BaLa4 [I4/mmm], neutral La vacancy (next to 4 Ba and 8 La), 25-atom cell by r2SCAN+SOC → electronic DOS in a window of about ±0.4 eV centered on the Fermi energy 1.548 states/eV per atom
Zr3Pd3Zn2Al [Cm], Ga substituting for Zn, 1 in 12 by BEEF-vdW → electronic DOS in a window of about ±0.4 eV centered on the Fermi energy 0.704 states/eV per atom
alpha-tungsten, Pt on a lattice site, site fraction 1/32 by r2SCAN+SOC → electronic DOS in a window of about ±0.4 eV centered on the Fermi energy 0.466 states/eV per atom
L12 triiron aluminide [Pm-3m, cubic], substitutional Pd impurity at the Fe site, doped with 16.7% palladium by DFT-PBEsol → electronic DOS in a window of about ±0.4 eV centered on the Fermi energy 0.721 states/eV per atom, spin polarization near EF -40.44 %, total spin magnetic moment of the cell 11.56 Bohr magnetons, maximum local spin moment 2.380 Bohr magnetons
Y4GeBiTe2 [P2/m, monoclinic] by DFT-PBEsol → electronic DOS in a window of about ±0.4 eV centered on the Fermi energy 0.290 states/eV per atom, polycrystalline shear modulus in the Voigt-Reuss-Hill approximation 38.72 GPa, Hill-averaged Young's modulus 96.80 GPa, highest Gamma-point phonon wavenumber of the calculated cell 187.2 cm^-1, Poisson's ratio from the Hill-averaged bulk and shear moduli 0.250, isotropic aggregate VP 4.188 km s⁻¹
ScPdNiSi3 [C2/m], Ag substituting for Pd, 1 in 8 by DFT-r2SCAN → electronic DOS in a window of about ±0.4 eV centered on the Fermi energy 0.370 states/eV per atom
Co2AgSb4 [C2/m] by DFT-HSE06 → electronic DOS in a window of about ±0.4 eV centered on the Fermi energy 0.318 states/eV per atom
TiW2 [I4/mmm, tetragonal], neutral O interstitial defect, periodic cell with 27 atoms by DFT-HSE06 → electronic DOS in a window of about ±0.4 eV centered on the Fermi energy 0.599 states/eV per atom